DFT results

Crystal & Symmetry & Case & Method & Result & observed \\
\hline
orthorhombic SrZnTe2 & Pnma, No. 62 & - & r2SCAN+rVV10 & ρ 5.35 g cm⁻³; energy relative to competing phases 111 meV atom⁻¹; atomisation energy per atom 3.33 eV per atom & - \\
rhombohedral ZnBeS2 & R3m, No. 160 & - & r²SCAN & ρ 3.38 g cm⁻³; energy relative to competing phases 50 meV atom⁻¹; atomisation energy per atom 3.83 eV per atom & - \\
hexagonal Ca10V6O25 & P-6, No. 174 & - & r²SCAN & ρ 3.13 g cm⁻³; energy relative to competing phases -11 meV atom⁻¹; atomisation energy per atom 6.02 eV per atom & - \\
merenskyite (palladium ditelluride) & - & spin-paired calculation & r2SCAN+rVV10 & ρ 8.16 g cm⁻³; atomisation energy per atom 3.47 eV per atom; density of states at the Fermi energy 0.474 per eV per atom & PdTe2 (CdI2 type, P-3m1): density = 8.29 g/cm³ (polycrystal) \\
CuAu-I In0.5Al0.5As & - & - & r2SCAN+rVV10 & ρ 4.80 g cm⁻³; energy relative to competing phases 12 meV atom⁻¹; atomisation energy per atom 3.60 eV per atom & - \\
hexagonal Hf9Os4B & P6_3/mmc, No. 194 & - & r²SCAN & ρ 15.32 g cm⁻³; energy relative to competing phases 115 meV atom⁻¹; atomisation energy per atom 7.29 eV per atom; density of states at the Fermi energy 0.51 per eV per atom & - \\
SrCa(O2)2 & R-3 & - & r²SCAN & ρ 3.66 g cm⁻³; energy relative to competing phases 102 meV atom⁻¹; atomisation energy per atom 4.55 eV per atom & - \\
tetragonal Ti2CuGa5 & P4/mmm, No. 123 & - & r²SCAN & ρ 7.18 g cm⁻³; energy relative to competing phases -14 meV atom⁻¹; atomisation energy per atom 3.85 eV per atom; density of states at the Fermi energy 0.26 per eV per atom & - \\
wurtzite CdTe & P63mc & - & r2SCAN+rVV10 & ρ 5.75 g cm⁻³; energy relative to competing phases -289 meV atom⁻¹; atomisation energy per atom 2.41 eV per atom & density = 5.9 g/cm³ (wurtzite, 300 K); CdTe (F-43m): cohesive energy = 97 kcal/mol \\
Mn2WO6 & P42/mnm & - & r2SCAN+U & ρ 6.65 g cm⁻³; energy relative to competing phases 29 meV atom⁻¹ & - \\
orthorhombic GdSc22CrTe12Se24 & Pmm2, No. 25 & - & r2SCAN+rVV10 & ρ 4.81 g cm⁻³; energy relative to competing phases 48 meV atom⁻¹; atomisation energy per atom 4.98 eV per atom & - \\
hexagonal Ca2MnIn2As2Te2 & P6_3/mmc, No. 194 & - & r2SCAN+rVV10 & ρ 5.23 g cm⁻³; energy relative to competing phases 85 meV atom⁻¹; atomisation energy per atom 3.66 eV per atom & - \\
monoclinic Na4P2S6 (sodium hexathiohypodiphosphate) & C2/m, No. 12 & - & r2SCAN+rVV10 & ρ 2.17 g cm⁻³; energy relative to competing phases -46 meV atom⁻¹; atomisation energy per atom 3.52 eV per atom & - \\
rhombohedral Ti5C3N & R3m, No. 160 & - & r²SCAN & ρ 4.85 g cm⁻³; energy relative to competing phases 98 meV atom⁻¹; atomisation energy per atom 6.78 eV per atom; density of states at the Fermi energy 0.35 per eV per atom & - \\
orthorhombic Bi2MgO5 & Pbca, No. 61 & - & r²SCAN & ρ 7.77 g cm⁻³; energy relative to competing phases 34 meV atom⁻¹; atomisation energy per atom 4.10 eV per atom & - \\
NiAs-type IrSb & - & - & r²SCAN & ρ 13.33 g cm⁻³; energy relative to competing phases 97 meV atom⁻¹; atomisation energy per atom 5.04 eV per atom; density of states at the Fermi energy 0.45 per eV per atom & - \\
monoclinic Zr8O2N3 & C2/m, No. 12 & - & r²SCAN & ρ 6.92 g cm⁻³; energy relative to competing phases 49 meV atom⁻¹; atomisation energy per atom 6.84 eV per atom; density of states at the Fermi energy 0.47 per eV per atom & - \\
Pt3GaGe5 & P3m1 & - & r²SCAN & ρ 10.48 g cm⁻³; energy relative to competing phases 33 meV atom⁻¹; atomisation energy per atom 4.72 eV per atom; density of states at the Fermi energy 0.28 per eV per atom & - \\
monoclinic Sr3AlN3 & P2_1/c, No. 14 & - & r2SCAN+rVV10 & ρ 4.74 g cm⁻³; energy relative to competing phases 93 meV atom⁻¹; atomisation energy per atom 4.41 eV per atom & - \\
monoclinic Ti2W3SbAs9 & C2/m, No. 12 & - & r²SCAN & ρ 9.03 g cm⁻³; energy relative to competing phases 48 meV atom⁻¹; atomisation energy per atom 4.41 eV per atom; density of states at the Fermi energy 0.18 per eV per atom & - \\
monoclinic Ta3WSe8 & Cm, No. 8 & - & r2SCAN+rVV10 & ρ 8.63 g cm⁻³; energy relative to competing phases 0 meV atom⁻¹; atomisation energy per atom 5.44 eV per atom; density of states at the Fermi energy 0.16 per eV per atom & W0.25Ta0.75Se2 (alloy, CdCl2 type, R-3m): density = 8.79 g/cm³ (powder, X-ray density) \\
tetragonal Ta4Ni2Rh7Pt7 & P4/mmm, No. 123 & - & r²SCAN & ρ 16.76 g cm⁻³; energy relative to competing phases 45 meV atom⁻¹; atomisation energy per atom 6.51 eV per atom; density of states at the Fermi energy 0.77 per eV per atom & - \\
tetragonal Ta2WSi & P4_2/nbc, No. 133 & - & r²SCAN & ρ 14.79 g cm⁻³; energy relative to competing phases 96 meV atom⁻¹; atomisation energy per atom 7.52 eV per atom; density of states at the Fermi energy 0.32 per eV per atom & - \\
hexagonal ScFe3Si2 & P6/mmm, No. 191 & - & r²SCAN & ρ 5.54 g cm⁻³; energy relative to competing phases 6 meV atom⁻¹; atomisation energy per atom 5.03 eV per atom; density of states at the Fermi energy 0.17 per eV per atom & - \\